Calculated properties

| Formula | Space group | System | Theory | Remark | Result |
|---|---|---|---|---|---|
| Ti | P6/mmm | Ag substituting for Ti (14-fold site), 1 in 36 | r²SCAN+SOC | doubtful: it includes the strain energy of another functional's geometry | substitution energy E_sub 0.79 eV |
| rhombohedral CoSnF6 | R-3, rhombohedral | (10-10)-oriented surface, 7.6 Å slab | r2SCAN | - | E_surf 0.82 J/m^2 |
| tetragonal ordered In0.6Ga0.4As0.4Sb0.6 | I-4m2, tetragonal | (100)-oriented surface, 6.6 Å slab | r2SCAN | - | E_surf 0.53 J/m^2 |
| hexagonal MgLaSn | P63/mmc, hexagonal | Ag on the Mg site, site fraction 1/12 | LDA | - | near-Fermi-level density of states (DOS, window half-width ≈ 0.4 eV) 0.508 states/eV per atom |
| hexagonal LaIrSb | P-62m, hexagonal | - | MACE-MPA-0 (machine-learned potential) | - | Hill-averaged shear modulus GH 35.65 GPa; E_VRH 95.57 GPa; elastic tensor component C11 144.7 GPa; elastic tensor component C12 75.29 GPa; elastic tensor component C13 77.31 GPa; elastic tensor component C33 150.3 GPa |
| hexagonal NaBeAs | P63/mmc, hexagonal | Pb on the Na site, site fraction 1/8 | r2SCAN | - | substitution energy E_sub 2.21 eV |
| tetragonal Ti3TaCoAl5 | P4mm, tetragonal | (110)-oriented surface, 7.9 Å slab | r²SCAN+rVV10 | - | workfunction 4.26 eV |
| bcc chromium | - | - | HLE17 | - | near-Fermi-level density of states (DOS, window half-width ≈ 0.2 eV) 0.909 states/eV per atom; average Fermi velocity 5.044 10⁵ m/s |
| BaCaAs2 | P-6m2 | - | PBEsol | - | volume 30.5 Å³/atom |
| trigonal ordered BeCd0.25Zn0.75Te2 | P3m1, trigonal | - | SG4 | - | B0 53 GPa |
| triclinic Eu2CoS2Te2O14 | P-1, triclinic | N on the O site (site 7 of 7), site fraction 1/28 | PBEsol | - | unit cell dimension a 5.383 Å; b-axis length 7.615 Å; lattice parameter c 7.969 Å; average distance from the dopant site to its nearest neighbor 1.536 Å; relative variation of the volume per atom -2.985 % |
| trigonal PtNi3Al6 | P3m1, trigonal | (11-20)-oriented surface, 8.1 Å slab | PBEsol | - | near-Fermi-level density of states (DOS, window half-width ≈ 0.2 eV) 0.403 states/eV per atom |
| HfPt2S3Se3 | - | Te substituting for S (site 2 of 3) in a sheet, 1 in 9 | HSE06 | - | VBM depth below vacuum 5.98 eV |
| monoclinic Ca3PtPd2Ni6 | C2/m, monoclinic | Ag on the Ni site, site fraction 1/18 | r2SCAN | - | near-Fermi-level density of states (DOS, window half-width ≈ 0.4 eV) 0.709 states/eV per atom; degree of spin polarisation around EF -46.79 %; total magnetic moment per cell 8.032 Bohr magnetons; largest local magnetic moment (spin contribution) 0.582 Bohr magnetons |
| monoclinic SrCeI4 | C2/c, monoclinic | Lu on the Sr site, site fraction 1/4 | MACE-MPA-0 (machine-learned potential) | - | substitution energy E_sub 2.42 eV |
| triclinic La6As3TeSe2 | P-1, triclinic | Cl on the Se site, site fraction 1/6 | r2SCAN | - | unit cell dimension a 4.380 Å; b-axis length 8.835 Å; lattice parameter c 9.854 Å; ⟨d⟩ from the doped site to its 6 NNs 3.224 Å; relative variation of the volume per atom -0.154 % |
| tetragonal MnPt7Si2 | I4/mmm, tetragonal | (100)-oriented surface, 3.9 Å slab | HSE06 | not the ground state | workfunction 5.08 eV |
| InAlSb2 | P3m1 | - | LDA | - | volume 30.9 Å³/atom |
| Nb10PtAu | P-1 | - | SevenNet-0 (machine-learned potential) | - | isotropic aggregate VS 1.157 km/s; θD from elastic constants 149.8 K |
| tetragonal MgNi4P2 | P42/mnm, tetragonal | - | r2SCAN | - | unit cell dimension a 6.963 Å; lattice parameter c 3.472 Å |
| tetragonal Y4InSeS2 | I-4m2, tetragonal | - | PET-MAD-S 1.6 (machine-learned potential) | - | isotropic aggregate VS 2.507 km/s; θD from elastic constants 287.1 K |
| orthorhombic TaMoSe4 | Pmma, orthorhombic | - | HISS | - | calculated E_gap 0.00 eV |
| rock salt indium phosphide | - | Ni on the In site, site fraction 1/16 | HSE06 | - | near-Fermi-level density of states (DOS, window half-width ≈ 0.4 eV) 0.318 states/eV per atom |
| HfPdCuSi2 | I-4m2 | (100) surface, 5.6 Å film | HSE06 | - | calculated E_gap 0.00 eV |
| orthorhombic ordered Si0.5Ge0.5 | Imm2, orthorhombic | neutral Si antisite on the Ge site (next to 3 Ge and 1 Si), silicon-rich, 32 atoms/cell | LAK | doubtful: it includes the strain energy of another functional's geometry | defect formation enthalpy ΔHf 0.03 eV |
| orthorhombic TiNbRu3Al | Amm2, orthorhombic | (010)-oriented surface, 4.3 Å slab | PBEsol | - | workfunction 4.64 eV |
| CaMgPd | - | (100)-oriented film, with a thickness of about 14 Å | PBEsol | - | workfunction 3.83 eV |
| orthorhombic Cd2GeAs4 | Pnma, orthorhombic | Sb on the Cd site, site fraction 1/8 | r2SCAN | - | unit cell dimension a 7.219 Å; b-axis length 7.477 Å; lattice parameter c 13.02 Å; ⟨d⟩ from the doped site to its 4 NNs 2.816 Å; relative variation of the volume per atom 1.148 % |
| hexagonal perovskite NaBa3Ru2O9 | - | - | LDA | not the ground state | largest local magnetic moment (spin contribution) 0.872 Bohr magnetons |
| monoclinic HgIn2PbBr4 | C2/m, monoclinic | - | r2SCAN | doubtful: two programs disagree under PBEsol | calculated E_gap 1.46 eV |
| monoclinic CaWO4 (calcium tungstate) | P2/c, monoclinic | (010)-oriented surface, 17.3 Å slab | revTPSS | - | CBM depth below vacuum 3.15 eV |
| tetragonal RuCo2GeSi2 | P4mm, tetragonal | - | r2SCAN | - | near-Fermi-level density of states (DOS, window half-width ≈ 0.2 eV) 0.223 states/eV per atom; degree of spin polarisation around EF 10.40 %; largest local magnetic moment (spin contribution) 0.976 Bohr magnetons |